Calculated properties

Calculations on a neutral missing cobalt atom in CoRh7 [Fm-3m] (32-atom host supercell) with DFT-HSE06 (remark: not the ground state) yield an electronic density of states near the Fermi level (within about 0.4 eV) of 0.799 states/eV per atom, a spin polarization around the Fermi energy of -7.95 % and a largest atomic spin magnetic moment of 2.572 μB. Calculations on Pt3Ca2Sb [R-3m] with DFT-PBEsol yield an electronic density of states near the Fermi level (within about 0.4 eV) of 0.438 states/eV per atom. Calculations on neutral nitrogen in an interstitial position in InSc4C2S [P-6m2] (32-atom host supercell) with DFT-r2SCAN yield an electronic density of states near the Fermi level (within about 0.4 eV) of 0.279 states/eV per atom. Calculations on a manganese dopant on a titanium site (site 1 of 4) in ordered Hf0.5Ti0.5C [R3m] (25% Mn doping) with DFT-r2SCAN yield an electronic density of states near the Fermi level (within about 0.4 eV) of 0.144 states/eV per atom, a spin polarization around the Fermi energy of 0.98 %, a net μ_spin per cell of 2.753 μB and a largest atomic spin magnetic moment of 2.781 μB. Calculations on Cd4NaAs3 [R-3m] with DFT-PBEsol yield an electronic density of states near the Fermi level (within about 0.4 eV) of 0.089 states/eV per atom. With DFT (LDA), we obtain for an indium dopant on a tin site in SnNiSb [R-3m] (25% In doping) an electronic density of states near the Fermi level (within about 0.4 eV) of 0.489 states/eV per atom. With DFT-r2SCAN, we obtain for Ir3MoO8 [R-3] an electronic density of states near the Fermi level (within about 0.4 eV) of 0.357 states/eV per atom. Calculations on a neutral tellurium interstitial in La8P3NTe4 [R-3m] (32-atom host supercell) with DFT-r2SCAN yield an electronic density of states near the Fermi level (within about 0.4 eV) of 0.309 states/eV per atom. With v2-sregTM, we obtain for In3Hf12Mg [P4/mmm] an electronic density of states near the Fermi level (within about 0.4 eV) of 0.869 states/eV per atom. Calculations on Zn2Cu9Ge [P4/mmm] with DFT-r2SCAN yield an electronic density of states near the Fermi level (within about 0.4 eV) of 0.277 states/eV per atom. With DFT-HSE06, we obtain for a palladium dopant on a silver site (next to 8 Ag and 4 Al) in AlAg3 [C2/c] (substitution level 1/24) an electronic density of states near the Fermi level (within about 0.4 eV) of 0.257 states/eV per atom. Calculations on a neutral missing oxygen atom (next to 1 Ta and 1 Ti) in Ti3TaSr4O12 [Im-3m] (40-atom host supercell) with DFT-PBEsol yield an electronic density of states near the Fermi level (within about 0.4 eV) of 0.225 states/eV per atom. Calculations on a nickel dopant on a copper site in Al2Cu4Y [I4/mmm] (substitution level 1/16) with vdW-DF-C09 yield an electronic density of states near the Fermi level (within about 0.4 eV) of 0.387 states/eV per atom. With SOGGA, we obtain for Cu3Au-type Cu3Pd an electronic density of states near the Fermi level (within about 0.4 eV) of 0.406 states/eV per atom. Calculations on InPd [Pm-3m] with DFT-r2SCAN yield an electronic density of states near the Fermi level (within about 0.4 eV) of 0.325 states/eV per atom. With r2SCAN+SOC, we obtain for substitutional ruthenium in aluminum [I4/mmm] (6.25% Ru doping) an electronic density of states near the Fermi level (within about 0.4 eV) of 0.421 states/eV per atom. With r2SCAN+SOC, we obtain for neutral magnesium on the zinc site (site 3 of 3) in Zn5Pd6Mg [Cmmm] (36-atom host supercell) an electronic density of states near the Fermi level (within about 0.4 eV) of 0.247 states/eV per atom. With DFT-HSE06, we obtain for Sn4AuNi [P2_1/c] an electronic density of states near the Fermi level (within about 0.4 eV) of 0.349 states/eV per atom. Calculations on Ni2Ru4VTi [Cmmm] with optB86b-vdW yield an electronic density of states near the Fermi level (within about 0.4 eV) of 0.911 states/eV per atom. With HISS, we obtain for a neutral missing tantalum atom (site 1 of 2) in Ta3ZrC4 [Pmmm] (32-atom host supercell) (remark: doubtful) an electronic density of states near the Fermi level (within about 0.4 eV) of 0.184 states/eV per atom. Calculations on a hafnium dopant on an yttrium site in YLaMg4 [F-43m] (substitution level 1/8) with MS0 yield an electronic density of states near the Fermi level (within about 0.4 eV) of 0.957 states/eV per atom. Calculations on Bi substituting for As in Sc2AsSb [P4/mmm] (1 in 8) with DFT-r2SCAN yield an electronic density of states near the Fermi level (within about 0.4 eV) of 0.148 states/eV per atom. Calculations on Mg substituting for Nb (5-fold site) in γ-Nb4N3 [I4/mmm] (5% Mg) with DFT-HSE06 yield an electronic density of states near the Fermi level (within about 0.4 eV) of 0.309 states/eV per atom. Calculations on a silver dopant on a platinum site in InPd4PtGe [P4/mmm] (substitution level 1/4) with DFT-r2SCAN yield an electronic density of states near the Fermi level (within about 0.4 eV) of 0.298 states/eV per atom.